Simulation summary

| formula | system | functional | remark | log10 of the forward rate constant in s⁻¹ (200 °C) | log10 of the forward rate constant in s⁻¹ (300 °C) | log10 of the forward rate constant in s⁻¹ (400 °C) | log10 of the backward rate constant in s⁻¹ (300 °C, per site at unit coverages) |
|---|---|---|---|---|---|---|---|
| reaction Ru(chd)(CO)* → Ru(chd)* + CO* on Ru(10-15) | chd: 1,3-cyclohexadiene | harmonic transition-state theory on optB88-vdW//rev-vdW-DF2 | the same calculation in rev-vdW-DF2 missed its lab check on barriers | 13.0 | 13.1 | 13.1 | 10.5 |